At the r²SCAN+rVV10 level, the (100) surface of α-PbO2-type (Pbcn) GeO2 (Δμ_H2O = -1.0 eV (vs. the gas-phase H2O molecule, 0 K), most stable termination identified) (remark: not checked against measurements) shows a H2O coverage of 11.8 H2O per nm².